First-principles data

formula; symmetry; functional; result
RbTi₂Cl₆; C2/m; r²SCAN+U+rVV10 shifted to the HSE06 gap; "refractive index along the b axis at 589 nm 1.17; refractive index n for 589 nm light polarised at 25° to the c axis 1.76; n (λ = 589 nm, E at 24° to a) 1.78"
SrRhCuSi₂; I4̄m2; DFT-r2SCAN; average volume per atom 17.6 Å^3/atom
MgWFe4; F-43m; DFT-r2SCAN; "relative change in magnetic moment per unit volumetric strain, (dM/M)/(dV/V) 1.43; bulk modulus under hydrostatic loading 154 GPa"
Ba2UAs3; C2/m; r²SCAN+rVV10; theoretical band gap 0.74 eV
Ca₅Pt₂Sb; I4/mcm; DFT-r2SCAN; density of states at the Fermi level 0.55 per eV per atom
Sc₂ZrAlO; P4/mmm; DFT-r2SCAN; "average Bader volume of Sc 12.2 Å3; average Bader volume of Zr 18.8 Å3; average Bader volume of Al 30.3 Å3; average Bader volume of O 11.0 Å3"
MnAs₂Se₄; C2/m; r²SCAN+rVV10 shifted to the HSE06 gap; "theoretical optical absorption onset relative to Eg 0.30 eV; direct absorption onset at α = 10 μm⁻¹ 2.01 eV; linear absorption coefficient (direct transitions, 589 nm) 16 per μm; limiting efficiency of a 0.5-micrometre-thick solar cell based on the direct absorption spectrum 24.3 %"
CdHCl₃; P2₁/m; r²SCAN+rVV10; average volume per atom 21.9 Å^3/atom
Dy₃NiGaS₇; P6₃; DFT-r2SCAN; CBM effective mass 5.70 m0
Ba₆AsS₄; Cmcm; r²SCAN+rVV10; "relative change in magnetic moment per unit volumetric strain, (dM/M)/(dV/V) 0.89; bulk modulus under hydrostatic loading 36.5 GPa"
ZnGa₂Al; P4/mmm; DFT-r2SCAN; "optical dielectric constant (real part, 633 nm) -60; imaginary part of the relative permittivity at 633 nm 30"
La2AlSn8; P4/mmm; DFT-r2SCAN; density of states at the Fermi level 0.52 per eV per atom